the study of adsorption in BEEF-vdW (on RPBE's structures) predicts that a (101)-oriented surface of LaMg3Ru in Pnma, no. 62 (slab: large) has a spread of the adsorption energy of Cl over BEEF-vdW's ensemble of 0.28 eV.
hybrid DFT (HSE06) predicts that TlCa2Cl5 in P21/c has a calculated least direct gap of 5.15 eV.
hybrid DFT (HSE06) predicts that SnVO4 in Cmmm, no. 65 has a calculated least direct gap of 2.92 eV.
r2SCAN+rVV10 gives Ag8Cu8Zn8Sn7ReSe32 in I-4, no. 82 a formation energy of -0.39 eV per atom.
DD-RSH-CAM gives Ca4Al2Si2O11 in C2, no. 5 a calculated excess of the least direct gap over the band gap by DD-RSH-CAM of 0.00 eV.
the study of a defect (r2SCAN+rVV10, against HSE06's band edges) predicts that a F interstitial in ZnIn2SnAs4 in I-42m, no. 121 has a defect's formation energy in mid-gap, under the growth that favours it of 1.02 eV and an interstitial's formation energy in mid-gap, from its element of -2.53 eV.
r2SCAN, against HSE06's band edges gives a K interstitial in danburite (CaSi2B2O8) a defect's donor level, below the conduction-band bottom of 1.41 eV and a defect's deepest level, from the nearer band edge of 1.41 eV.
DFT (r2SCAN) predicts that a (100)-oriented surface of CuNi2O4 in Fd-3m, no. 227 has a work function of 5.35 eV.
hybrid DFT (HSE06) predicts that La2N2S in C2/c, no. 15 has a calculated band gap of 1.25 eV.
r2SCAN+U predicts that FeAs2O6 in P-31m, no. 162 has a bulk modulus of 163 GPa.
r2SCAN+rVV10 predicts that the (10-13) surface of TiAuAl in P63/mmc has a surface energy of 1.81 J/m².
r2SCAN+rVV10 gives MnIrO4 in Cmmm, no. 65 a formation energy of -1.50 eV per atom.